Computed values

Compound	Symmetry	Theory	Remark	Result
Y3HfSb4	P2/c	r2SCAN+rVV10	-	DOS(E$_F$) (with SOC) 0.28 per eV per atom
PmYbS3	Cmcm	DFT-r2SCAN	4f levels left out	DOS(E$_F$) (with SOC) 0.25 per eV per atom
CuAu3	I4/mmm	DFT-r2SCAN	-	DOS(E$_F$) (with SOC) 0.27 per eV per atom
Au4Zn5	C2/m	DFT-r2SCAN	-	DOS(E$_F$) (with SOC) 0.25 per eV per atom
Ac2MgGa7	P-4m2	DFT-r2SCAN	-	DOS(E$_F$) (with SOC) 0.26 per eV per atom
Ca$_6$Ni$_2$Sn	Immm	DFT-r2SCAN	-	DOS(E$_F$) (with SOC) 0.47 per eV per atom
C$_4$S$_8$Ta$_8$V	R-3m	DFT-r2SCAN	-	DOS(E$_F$) (with SOC) 0.20 per eV per atom; cohesive energy including spin-orbit coupling 6.73 eV atom⁻¹
AlPt$_3$Rh	Cmcm	DFT-r2SCAN	-	DOS(E$_F$) (with SOC) 0.75 per eV per atom; cohesive energy including spin-orbit coupling 5.37 eV atom⁻¹
Ag3Au6Ga	P21/m	DFT-r2SCAN	-	DOS(E$_F$) (with SOC) 0.29 per eV per atom
Hf$_2$SbTe$_2$	P2$_1$/m	r2SCAN+rVV10	-	DOS(E$_F$) (with SOC) 0.50 per eV per atom
Ca$_3$Ga$_2$Sn$_2$	Immm	DFT-r2SCAN	-	DOS(E$_F$) (with SOC) 0.25 per eV per atom
AgPd$_9$Sb$_2$	P4/mmm	DFT-r2SCAN	-	DOS(E$_F$) (with SOC) 0.48 per eV per atom
Bi$_2$Pd$_2$Sr	P2$_1$/m	r2SCAN+rVV10	-	DOS(E$_F$) (with SOC) 0.44 per eV per atom
AuPdSc	I4mm	DFT-r2SCAN	-	DOS(E$_F$) (with SOC) 0.54 per eV per atom
Ir$_2$MgRu	P4/mmm	DFT-r2SCAN	-	DOS(E$_F$) (with SOC) 0.65 per eV per atom; cohesive energy including spin-orbit coupling 5.33 eV atom⁻¹
Ir$_3$VW$_2$	Pmmm	DFT-r2SCAN	-	DOS(E$_F$) (with SOC) 0.59 per eV per atom; cohesive energy including spin-orbit coupling 6.87 eV atom⁻¹
AgPdTe	F-43m	DFT-r2SCAN	-	DOS(E$_F$) (with SOC) 0.48 per eV per atom
MgPtTiZn	F-43m	DFT-r2SCAN	-	DOS(E$_F$) (with SOC) 0.44 per eV per atom; cohesive energy including spin-orbit coupling 3.87 eV atom⁻¹
Bi$_4$La$_3$Ni$_3$	I-43d	DFT-r2SCAN	-	DOS(E$_F$) (with SOC) 0.92 per eV per atom
AlIrSi	Amm2	DFT-r2SCAN	-	DOS(E$_F$) (with SOC) 0.27 per eV per atom; cohesive energy including spin-orbit coupling 5.52 eV atom⁻¹
AuGa$_2$La	Cmcm	DFT-r2SCAN	-	DOS(E$_F$) (with SOC) 0.25 per eV per atom
BiCu$_6$Y$_{12}$	Im-3	DFT-r2SCAN	-	DOS(E$_F$) (with SOC) 0.86 per eV per atom
RhPt7B3	Cm	DFT-r2SCAN	-	DOS(E$_F$) (with SOC) 0.47 per eV per atom; cohesive energy including spin-orbit coupling 5.66 eV atom⁻¹
HfTi2Pt9	P4/mmm	DFT-r2SCAN	-	DOS(E$_F$) (with SOC) 0.15 per eV per atom; cohesive energy including spin-orbit coupling 6.10 eV atom⁻¹
MnTa$_4$W	P4/mmm	DFT-r2SCAN	-	DOS(E$_F$) (with SOC) 0.62 per eV per atom; cohesive energy including spin-orbit coupling 6.88 eV atom⁻¹
ScSn$_2$	Cmcm	DFT-r2SCAN	-	DOS(E$_F$) (with SOC) 0.42 per eV per atom
BiLa$_4$NSi	Cmcm	r2SCAN+rVV10	-	DOS(E$_F$) (with SOC) 0.53 per eV per atom
Pt$_3$Rh$_3$V$_2$	P-6m2	DFT-r2SCAN	-	DOS(E$_F$) (with SOC) 0.82 per eV per atom; cohesive energy including spin-orbit coupling 5.52 eV atom⁻¹
AgO$_6$PuRh	C2/c	DFT-r2SCAN	-	DOS(E$_F$) (with SOC) 0.35 per eV per atom
IrMnO$_6$Rh	P-31c	r2SCAN+U	-	DOS(E$_F$) (with SOC) 0.37 per eV per atom
Al$_2$Ir$_2$Sr	I4/mmm	DFT-r2SCAN	-	DOS(E$_F$) (with SOC) 0.45 per eV per atom
B$_2$IrNiSr	I-4m2	DFT-r2SCAN	-	DOS(E$_F$) (with SOC) 0.35 per eV per atom